First-principles data

* fcc Cu Σ7(321)[-111] symmetric tilt GB with Zn solute, substituting for Cu, 1.05 solute atoms per nm²: DFT (r2SCAN) minimum Zn-Cu distance 2.49 Å, Bader charge on the zinc solute 0.31 e, expansion normal to the boundary relative to the clean boundary 0.02 Å